Simulation summary

An O atom (neighbours Zn at 2.02 Å (which has 3 O), Zn at 2.05 Å (4 O), Zn at 2.08 Å (4 O), Zn at 2.11 Å (4 O), Zn at 2.17 Å (4 O); 2.75 Å from the defect) at an O vacancy (charge 0; the missing O was bonded to 4 Zn; nearest metals Zn at 1.7 Å, Zn at 1.8 Å, Zn at 1.9 Å, Zn at 2.1 Å and Zn at 3.2 Å) in amorphous indium zinc oxide with an atomic In:Zn ratio of 1:5 (spectrum broadened by 1 eV, photon energies calibrated using the experimental ZnO peak) was studied in LAK with a full core hole on r2SCAN geometries (remark: such values missed their lab check; a learned potential made the glass; it may ionize in a larger cell), where its onset of the O K-edge absorption (where the cross-section reaches 0.25 Mb) equals 531.94 eV, its centroid of the O K-edge absorption (over 528 to 548 eV) equals 538.17 eV, its peak energy of the O K-edge absorption (1st of 2 peaks) equals 535.3 eV and its peak energy of the O K-edge absorption (2nd of 2 peaks) equals 544.9 eV.
The mean spectrum of 8 random O atoms in amorphous indium zinc oxide with an atomic In:Zn ratio of 1:2 (sample 2, generated by quenching, no defect introduced, smeared by 1 eV, energy axis anchored to the peak position measured for ZnO) was studied in r2SCAN with half a core hole (remark: such values missed their lab check; a learned potential made the glass), where its onset of the O K-edge absorption (where the cross-section reaches 0.25 Mb) equals 531.64 eV, its centroid of the O K-edge absorption (over 528 to 548 eV) equals 538.56 eV, its peak energy of the O K-edge absorption (1st of 2 peaks) equals 534.0 eV and its peak energy of the O K-edge absorption (2nd of 2 peaks) equals 537.3 eV.